Calculated properties

the aqueous cleavage of the Ge-Si bond of Ge(GeH3)2(OH)-SiH3 (a cluster model of SiGe) by HF2⁻, 3 further explicit waters, etchant at 1 mol/L, direct path with no adduct
functional: ωB97M-V/C-PCM//B3LYP-D4
remark: this method missed its lab check; ωB97M-V's barriers for Ge and SiGe are far above those from measured etch rates
activation free energy at 25 °C (largest rise from the reactants or any earlier minimum): 146.6 kJ mol⁻¹
log10 of the Eyring rate constant per bond (s⁻¹) at 25 °C and 1 M etchant: -12.9

aqueous oxidation of the Ge-Ge bond of GeH(SiH3)2-GeH3 (a cluster model of SiGe) by peracetic acid, one-step oxidation, [etchant] = 1 M, 3 extra explicit H2O
functional: PBE0-D3(BJ)/SMD//B3LYP-D4
remark: this method missed its lab check; B3LYP-D4 and ωB97M-V disagree, so the saddle may be misplaced; ωB97M-V's barriers for Ge and SiGe are far above those from measured etch rates
activation free energy at 25 °C (largest rise from the reactants or any earlier minimum): 135.2 kJ mol⁻¹
log10 of the Eyring rate constant per bond (s⁻¹) at 25 °C and 1 M etchant: -10.9

cleavage of the Si–N bond by aqueous OH⁻ in the Si(NH2)3-NHBH2 cluster model of SiBN, extra explicit waters: 3, etchant: 1 M, mechanism: associative
functional: PBE0-D3(BJ)/SMD//B3LYP-D4
remark: this method missed its lab check; ωB97M-V's Si-N barriers are far below those from measured etch rates
activation free energy at 25 °C (largest rise from the reactants or any earlier minimum): 68.3 kJ mol⁻¹
log10 of the Eyring rate constant per bond (s⁻¹) at 25 °C and 1 M etchant: 0.8

aqueous etch step in which water breaks the Si-O bond of SiF3-OGe(OH)3 (cluster model for SiGe oxide), 3 additional explicit water molecules, pure water, associative mechanism
functional: LC-ωPBE-D3(BJ)/SMD//B3LYP-D4
remark: this method missed its lab check
activation free energy at 25 °C (largest rise from the reactants or any earlier minimum): 31.1 kJ mol⁻¹
log10 of the per-bond transition state theory rate in s⁻¹ at 25 °C in pure H2O: 7.3

the aqueous cleavage of the Ti-O bond of Ti(OH)3-OTi(OH)3 (a cluster model of TiO2) by HF2⁻ with NH4⁺, 3 further explicit waters, etchant at 1 mol/L, its parts already together, a path on which the metal first binds the new group
functional: r2SCAN-D4/SMD//B3LYP-D4
remark: this method missed its lab check; the metal has fewer neighbors than in many solids, so may react far more easily than its film; the metal may hold too few waters; ωB97M-V's barriers on metals are below measured ones; forms with a further bridge, which can be much lower, were left out
activation free energy at 25 °C (largest rise from the reactants or any earlier minimum): 48.0 kJ mol⁻¹
log10 of the Eyring rate constant per bond (s⁻¹) at 25 °C and 1 M preassociated etchant: 4.4

breaking of the B-N bond in a cluster model of SiBN, B(OH)2-NHSiH3, by HF with H3O⁺ participation in the aqueous phase, associative route in 1 M pre-associated etchant with 3 extra explicit solvent waters
functional: r2SCAN-D4/SMD//B3LYP-D4
remark: this method missed its lab check
activation free energy at 25 °C (largest rise from the reactants or any earlier minimum): 36.9 kJ mol⁻¹
log10 of the Eyring rate constant per bond (s⁻¹) at 25 °C and 1 M preassociated etchant: 6.3

Si(NH2)2F-NHSiH3 + HF reaction in water (Si–N bond breaking, silicon nitride cluster model), 6 extra explicit H2O, [etchant] = 1 M, associative alternative to the lowest pathway found
functional: ωB97M-V/SMD//B3LYP-D4
remark: this method missed its lab check; ωB97M-V's Si-N barriers are far below those from measured etch rates
activation free energy at 25 °C (largest rise from the reactants or any earlier minimum): 53.0 kJ mol⁻¹

aqueous oxidation of the Si-H bond of Si(SiH3)2F-H (a cluster model of silicon) by H2O2 with HF, 3 further explicit waters, etchant at 1 mol/L, its parts already together, an alternative to the lowest path found, multistep oxidation
functional: LC-ωPBE-D3(BJ)/SMD//B3LYP-D4
remark: this method missed its lab check
activation free energy at 25 °C (largest rise from the reactants or any earlier minimum): 122.1 kJ mol⁻¹

Ge-Ge bond oxidation by HO2⁻ in water (Ge cluster model Ge(GeH3)2(OH)-GeH3), one-step oxidation, [etchant] = 1 M, 3 extra explicit H2O
functional: ωB97M-V/SMD//B3LYP-D4
remark: this method missed its lab check; ωB97M-V's barriers for Ge and SiGe are far above those from measured etch rates
activation free energy at 25 °C (largest rise from the reactants or any earlier minimum): 80.2 kJ mol⁻¹
log10 of the Eyring rate constant per bond (s⁻¹) at 25 °C and 1 M etchant: -1.3
log10 of the dilute-limit bimolecular TST rate constant per bond in M⁻¹ s⁻¹ at 25 °C: -1.3

the aqueous cleavage of the Ge-N bond of Ge(OH)3-NH2 (a cluster model of the oxidised surface of a nitride of Ge) by water, 3 further explicit waters, in pure water, associative path
functional: r2SCAN-D4/SMD//B3LYP-D4
remark: this method missed its lab check
activation free energy at 25 °C (largest rise from the reactants or any earlier minimum): 23.7 kJ mol⁻¹
log10 of the per-bond transition state theory rate in s⁻¹ at 25 °C in pure H2O: 8.6

Si–H oxidation reaction between Si(OH)2F-H and H2O2 in water, +3 explicit H₂O, c(etchant) = 1 mol/L, stepwise oxidation, alternative to the most favorable path found
functional: DLPNO-CCSD(T)/CBS//B3LYP-D4 plus ωB97M-V/SMD solvation
remark: this method missed its lab check
activation free energy at 25 °C (largest rise from the reactants or any earlier minimum): 112.3 kJ mol⁻¹

HF2⁻-induced rupture of the Si–C bond of Si(OH)3-CH2SiH3 (a molecular model of SiC or SiCO) in aqueous media, extra explicit waters: 2, etchant: 1 M, mechanism: associative
functional: r2SCAN-D4/SMD//B3LYP-D4
remark: this method missed its lab check
activation free energy at 25 °C (largest rise from the reactants or any earlier minimum): 139.4 kJ mol⁻¹
log10 of the Eyring rate constant per bond (s⁻¹) at 25 °C and 1 M etchant: -11.6

the aqueous cleavage of the Si-N bond of Si(NH2)3-NHBH2 (a cluster model of SiBN) by H3PO4, 3 further explicit waters, etchant at 1 mol/L, associative path
functional: LC-ωPBE-D3(BJ)/SMD//B3LYP-D4
remark: this method missed its lab check; probably overstates the barrier, as another protonated group would leave first; ωB97M-V's Si-N barriers are far below those from measured etch rates
activation free energy at 25 °C (largest rise from the reactants or any earlier minimum): 98.2 kJ mol⁻¹
log10 of the Eyring rate constant per bond (s⁻¹) at 25 °C and 1 M etchant: -4.4

the aqueous cleavage of the Ge-H bond of Ge(SiH3)F2-H (a cluster model of SiGe) by F⁻, 3 further explicit waters, etchant at 1 mol/L, an alternative to the lowest path found, associative path
functional: DLPNO-CCSD(T)/CBS//B3LYP-D4 plus ωB97M-V/SMD solvation
remark: this method missed its lab check; rough, as a constrained structure stands in for a saddle; ωB97M-V's barriers for Ge and SiGe are far above those from measured etch rates
activation free energy at 25 °C (largest rise from the reactants or any earlier minimum): 176.3 kJ mol⁻¹

aqueous oxidation of the Si-H bond of Si(OSiH3)(SiH3)2-H (a cluster model of silicon's native oxide) by HO2⁻, 1 M etchant, +3 explicit H2O, multi-step oxidation
functional: r2SCAN-D4/SMD//B3LYP-D4
remark: this method missed its lab check
activation free energy at 25 °C (largest rise from the reactants or any earlier minimum): 22.7 kJ mol⁻¹
log10 of the Eyring rate constant per bond (s⁻¹) at 25 °C and 1 M etchant: 8.8

the aqueous cleavage of the Si-Br bond of SiH(SiH3)2-Br (a cluster model of silicon after a halogen's etch) by water, 3 further explicit waters, in pure water, associative path
functional: LC-ωPBE-D3(BJ)/SMD//B3LYP-D4
remark: this method missed its lab check; rough, as its top isn't a saddle
activation free energy at 25 °C (largest rise from the reactants or any earlier minimum): 22.3 kJ mol⁻¹
log10 of the per-bond transition state theory rate in s⁻¹ at 25 °C in pure H2O: 8.9

H3O⁺-assisted hydrolysis of Si(OH)3–OSiF3 (a cluster mimicking SiO2) at the Si–O bond in water, extra explicit waters: 3, etchant: 1 M, mechanism: associative
functional: ωB97M-V/SMD//B3LYP-D4
remark: this method missed its lab check; probably too high, as the hydronium must stay beside the bond
activation free energy at 25 °C (largest rise from the reactants or any earlier minimum): 80.1 kJ mol⁻¹
log10 of the Eyring rate constant per bond (s⁻¹) at 25 °C and 1 M etchant: -1.2
log10 of the dilute-limit bimolecular TST rate constant per bond in M⁻¹ s⁻¹ at 25 °C: -1.2

aqueous Si-Si bond oxidation reaction SiF3-SiH3 + H2O2 (cluster model of silicon), 1 M etchant, +3 explicit H2O, multi-step oxidation
functional: r2SCAN-D4/SMD//B3LYP-D4
remark: this method missed its lab check
activation free energy at 25 °C (largest rise from the reactants or any earlier minimum): 27.5 kJ mol⁻¹
log10 of the Eyring rate constant per bond (s⁻¹) at 25 °C and 1 M etchant: 8.0

HBr-mediated Ga–P bond scission in the GaP model cluster Ga(OH)2(H2O)-PH2 in water, 3 additional explicit water molecules, 1 M preassociated etchant, incoming ligand binds to the metal first
functional: ωB97M-V/SMD//B3LYP-D4
remark: this method missed its lab check; the metal has fewer neighbors than in many solids, so may react far more easily than its film; the metal may hold too few waters; ωB97M-V's barriers on metals are below measured ones
activation free energy at 25 °C (largest rise from the reactants or any earlier minimum): 73.4 kJ mol⁻¹
log10 of the Eyring rate constant per bond (s⁻¹) at 25 °C and 1 M preassociated etchant: -0.1

Ge-O bond breaking by H2O2(aq), without O-O scission, in GeO2 modeled as a Ge(OH)F2-OGe(OH)3 cluster, extra explicit waters: 3, etchant: 1 M, mechanism: associative
functional: ωB97M-V/C-PCM//B3LYP-D4
remark: this method missed its lab check
activation free energy at 25 °C (largest rise from the reactants or any earlier minimum): 26.1 kJ mol⁻¹
log10 of the Eyring rate constant per bond (s⁻¹) at 25 °C and 1 M etchant: 8.2

hydrolytic cleavage of the Si–O bond in aqueous Si(OCH2CH3)3-OCH2CH3, +3 explicit H2O, pure H2O, direct, no adduct, not the lowest path found
functional: PBE0-D3(BJ)/SMD//B3LYP-D4
remark: this method missed its lab check
activation free energy at 25 °C (largest rise from the reactants or any earlier minimum): 98.8 kJ mol⁻¹

cleavage of the Ge–H bond in the GeH(SiH3)(OH)–H cluster model of SiGe by HF2⁻ in aqueous solution, extra explicit waters: 3, etchant: 1 M, mechanism: associative
functional: PBE0-D3(BJ)/SMD//B3LYP-D4
remark: this method missed its lab check; ωB97M-V's barriers for Ge and SiGe are far above those from measured etch rates
activation free energy at 25 °C (largest rise from the reactants or any earlier minimum): 113.9 kJ mol⁻¹
log10 of the Eyring rate constant per bond (s⁻¹) at 25 °C and 1 M etchant: -7.2

InCl2(H2O)-PH2 + H2O2 reaction in water (In–P bond oxidation, cluster model of InP), 1 M etchant, +3 explicit H2O, multi-step oxidation
functional: PBE0-D3(BJ)/SMD//B3LYP-D4
remark: this method missed its lab check; the metal has fewer neighbors than in many solids, so may react far more easily than its film; the metal may hold too few waters; ωB97M-V's barriers on metals are below measured ones
activation free energy at 25 °C (largest rise from the reactants or any earlier minimum): 104.7 kJ mol⁻¹
log10 of the Eyring rate constant per bond (s⁻¹) at 25 °C and 1 M etchant: -5.5

aqueous Ge(SiH3)2(OH)-SiH3 + F⁻ reaction (Ge–Si cleavage, SiGe cluster model), 3 extra explicit H2O, [etchant] = 1 M, direct, adduct-free alternative to the lowest pathway found
functional: ωB97M-V/C-PCM//B3LYP-D4
remark: this method missed its lab check; rough, as a constrained structure stands in for a saddle; ωB97M-V's barriers for Ge and SiGe are far above those from measured etch rates
activation free energy at 25 °C (largest rise from the reactants or any earlier minimum): 140.6 kJ mol⁻¹

In(OH)2(H2O)-AsH2 + Br2 reaction in water (In–As bond oxidation, cluster model of InAs), +3 explicit H₂O, c(etchant) = 1 mol/L, stepwise oxidation, alternative to the most favorable path found
functional: LC-ωPBE-D3(BJ)/SMD//B3LYP-D4
remark: this method missed its lab check; rough, as a constrained structure stands in for a saddle; the metal has fewer neighbors than in many solids, so may react far more easily than its film; the metal may hold too few waters; ωB97M-V's barriers on metals are below measured ones
activation free energy at 25 °C (largest rise from the reactants or any earlier minimum): 13.0 kJ mol⁻¹

aqueous cleavage of the Si-O bond of Si(C3H7)(OH)2-OSiH3 (a cluster model of a low-k film or a silane's monolayer) by water, extra explicit H2O: 3, medium: pure water, path: associative, not the lowest found
functional: PBE0-D3(BJ)/SMD//B3LYP-D4
remark: this method missed its lab check
activation free energy at 25 °C (largest rise from the reactants or any earlier minimum): 111.0 kJ mol⁻¹

Si-Si bond cleavage in SiH2(SiH3)-SiH3 (a cluster model of silicon) by HF in aqueous solution, 3 additional explicit water molecules, 1 M etchant, direct pathway without adduct formation
functional: PBE0-D3(BJ)/SMD//B3LYP-D4
remark: this method missed its lab check
activation free energy at 25 °C (largest rise from the reactants or any earlier minimum): 108.6 kJ mol⁻¹
log10 of the Eyring rate constant per bond (s⁻¹) at 25 °C and 1 M etchant: -6.2

reaction in which NH2O⁻ cleaves the B–O bond of the borosilicate glass model fragment B(OH)2-OSi(OH)3 in an aqueous medium, extra explicit waters: 3, etchant: 1 M, mechanism: associative
functional: PBE0-D3(BJ)/SMD//B3LYP-D4
remark: this method missed its lab check
activation free energy at 25 °C (largest rise from the reactants or any earlier minimum): 48.9 kJ mol⁻¹
log10 of the Eyring rate constant per bond (s⁻¹) at 25 °C and 1 M etchant: 4.2

the aqueous oxidation of the Ge-H bond of Ge(GeH3)3-H (a cluster model of germanium) by peracetic acid, 3 further explicit waters, etchant at 1 mol/L, one-step oxidation
functional: r2SCAN-D4/SMD//B3LYP-D4
remark: this method missed its lab check; B3LYP-D4 and ωB97M-V disagree, so the saddle may be misplaced; ωB97M-V's barriers for Ge and SiGe are far above those from measured etch rates
activation free energy at 25 °C (largest rise from the reactants or any earlier minimum): 58.3 kJ mol⁻¹
log10 of the Eyring rate constant per bond (s⁻¹) at 25 °C and 1 M etchant: 2.6

cleavage of the In–O bond by aqueous HF2⁻ in the InF2(H2O)-OIn(OH)2(H2O) cluster model of In2O3, 3 additional explicit H₂O, etchant at 1 mol L⁻¹, path starting with binding of the new group at the metal center
functional: LC-ωPBE-D3(BJ)/SMD//B3LYP-D4
remark: this method missed its lab check; the metal has fewer neighbors than in many solids, so may react far more easily than its film; the metal may hold too few waters; ωB97M-V's barriers on metals are below measured ones; forms with a further bridge, which can be much lower, were left out
activation free energy at 25 °C (largest rise from the reactants or any earlier minimum): 50.7 kJ mol⁻¹
log10 of the Eyring rate constant per bond (s⁻¹) at 25 °C and 1 M etchant: 3.9

the aqueous cleavage of the Ti-O bond of Ti(OH)3-OTi(OH)3 (a cluster model of TiO2) by OH⁻, 3 further explicit waters, etchant at 1 mol/L, hydrolysis
functional: PBE0-D3(BJ)/SMD//B3LYP-D4
remark: this method missed its lab check; the metal has fewer neighbors than in many solids, so may react far more easily than its film; the metal may hold too few waters; ωB97M-V's barriers on metals are below measured ones; forms with a further bridge, which can be much lower, were left out
activation free energy at 25 °C (largest rise from the reactants or any earlier minimum): 41.7 kJ mol⁻¹
log10 of the Eyring rate constant per bond (s⁻¹) at 25 °C and 1 M etchant: 5.5

the aqueous cleavage of the Si-O bond of Si(OH)2-O in the ring Si(OH)2O(Si(OH)2O)3 (a cluster model of SiO2) by water (helped by H3PO4), 3 further explicit waters, etchant at 1 mol/L, an alternative to the lowest path found, associative path
functional: LC-ωPBE-D3(BJ)/SMD//B3LYP-D4
remark: this method missed its lab check
activation free energy at 25 °C (largest rise from the reactants or any earlier minimum): 89.1 kJ mol⁻¹